At the r2SCAN meta-GGA level, PtAuSn8 [C222] ((010) in-plane biaxial strain of +2.4%) (remark: doubtful) shows a density of states within about 0.2 eV of the Fermi energy of 0.422 states/eV per atom. According to rVV10, Pt3S4Se2 [P-3m1] (at the lattice parameters of Ge3S4Se2) has a calculated energy band gap of 0.73 eV. According to DFT (PBEsol), GaAl2PAs2 [P3m1] (pressure: 3 GPa) has an a-axis length of 3.913 Å, a c-axis lattice parameter of 9.591 Å, a density ρ of 3.976 g cm⁻³, a mean NN distance of 2.379 Å, a shortest P–neighbor distance in the first coordination shell of 2.336 Å and a largest P–ligand distance in the first coordination shell of 2.372 Å. At the DFT (PBEsol) level, GaBPSb [R3m] shows a ΔE_f of 0.02 eV atom⁻¹. According to SevenNet-l3i5 (machine-learned potential), LiCuBr2 [P4/mmm] has a cell volume per atom of 19.9 Å³/atom. According to PBE+D3(BJ), InTaS2Se2 [Pm] has a ΔE_f of -0.66 eV atom⁻¹. At the r2SCAN meta-GGA level, InGa5N6 [P3m1] (+3% biaxial strain in the (0001) plane, other dimensions held) shows a conduction-band effective mass of 0.13 m_0. At the SevenNet-l3i5 (machine-learned potential) level, MnCa4S5 [P-6m2] shows a min. optical phonon freq. at Γ (imag. as negative) of 34.78 cm⁻¹. According to DFT (PBEsol), Mg3Zn2S5 [Immm] (remark: doubtful) has a m_h* (harmonic average over directions) of 0.522 m_0. According to DFT (PBEsol), Pb5C4Ge [R3m] (at 2 GPa) has a (V − V_0)/V_0 of -2.488 %. According to DFT (PBE), CrVS4 [Imma] (pressure: 2 GPa) has a net magnetic moment μ of 0.37 μB per atom. According to DFT-LDA, Hf4Nb [P-3m1] has a cell volume per atom of 20.3 Å³/atom. At the PBE+U level, RbBa2V3O10 [P4/mmm] shows a cell volume per atom of 14.2 Å³/atom. At the DFT (PBEsol) level, Cd4Pb2S3Se3 [P3m1] shows a density ρ of 5.675 g cm⁻³, a mean NN distance of 2.610 Å, an a-axis length of 4.241 Å, a c-axis lattice parameter of 22.48 Å and an average of the 4 shortest interatomic distances from the Pb site of 2.886 Å. According to rSCAN, Ga2CS [P3m1] (remark: doubtful: the cell isn't fully relaxed) has a calculated minimum direct energy gap of 1.632 eV. According to MACE-MPA-0 (machine-learned potential), Sc4In3AlN8 [Pm] has a B_0 of 185 GPa.